Calculated properties

With r2SCAN meta-GGA, we obtain for Co in the symmetric tilt Σ3(112)/[1$\bar{1}$0] GB of fcc Cu (replacing Cu at the most open boundary site, coverage of one solute atom per 0.63 nm²) (remark: this method missed its lab check) an energy of the segregated solute minus that of the solute on a substitutional site in bulk Cu of 0.07 eV.